DFT results

simple cubic antimony
functional: DFT-LDA
remark: doubtful
DOS near E$_{F}$ (about ±0.2 eV): 0.489 states/eV per atom

HfZrSi$_{2}$ (space group Pmmm), fixed ZrTiSi$_{2}$ cell
functional: LAK
remark: doubtful
DOS near E$_{F}$ (about ±0.2 eV): 0.346 states/eV per atom

VMoS$_{3}$Se (space group P3m1), uniaxial [1$\bar{1}$00] strain of +1.5%
functional: optB88-vdW
DOS near E$_{F}$ (about ±0.2 eV): 0.259 states/eV per atom
spin polarization P close to the Fermi level: -34.46 %
largest local spin magnetic moment μ$_{spin}$: 0.763 μ_B

Zr$_{2}$P (space group P$\bar{6}$2m)
functional: AM05
DOS near E$_{F}$ (about ±0.2 eV): 0.677 states/eV per atom

delta-tungsten carbide, +3% biaxial strain in (0001), no Poisson relaxation
functional: GGA-PBEsol
DOS near E$_{F}$ (about ±0.2 eV): 0.170 states/eV per atom
mean Fermi speed: 4.855 10⁵ m/s
strain energy: 53.06 meV/atom
mean in-plane stress (negative in compression): 25.15 GPa

Co$_{2}$RuSi$_{6}$ (space group Immm)
functional: r²SCAN
DOS near E$_{F}$ (about ±0.2 eV): 0.424 states/eV per atom

ZrNbN$_{2}$ (space group P$\bar{6}$m2)
functional: PW91
DOS near E$_{F}$ (about ±0.2 eV): 0.392 states/eV per atom
mean Fermi speed: 4.159 10⁵ m/s

SnNbPb$_{2}$S$_{6}$ (space group P4/mmm)
functional: vdW-DF-C09
DOS near E$_{F}$ (about ±0.2 eV): 0.205 states/eV per atom

NbCuKN$_{2}$ (space group P$\bar{4}$m2), biaxial ε$_{∥}$ = +1.6%, (100) plane
functional: GGA-PBE
DOS near E$_{F}$ (about ±0.2 eV): 0.569 states/eV per atom
strain energy: 2.676 meV/atom
mean in-plane stress (negative in compression): 1.404 GPa

diindium tritelluride (space group R$\bar{3}$m)
functional: DFT-LDA
DOS near E$_{F}$ (about ±0.2 eV): 0.307 states/eV per atom

tin antimonide (space group P$\bar{6}$m2), fixed PbSb cell
functional: LAK
DOS near E$_{F}$ (about ±0.2 eV): 0.631 states/eV per atom

calcite-type titanium borate
functional: RPBE+U
DOS near E$_{F}$ (about ±0.2 eV): 0.591 states/eV per atom
spin polarization P close to the Fermi level: 100 %
largest local spin magnetic moment μ$_{spin}$: 0.936 μ_B